DFT results

r²SCAN with semicore states run on reduced-density amorphous InGaZnO4 (ρ = 5.53 g cm⁻³), In atom (bonded to 5 O at 2.09 to 2.16 Å), pristine structure from quench run 4 (remark: such values missed their lab check, which had only other elements; a learned potential made the glass) finished: C_Q(¹¹⁵In) = 244 MHz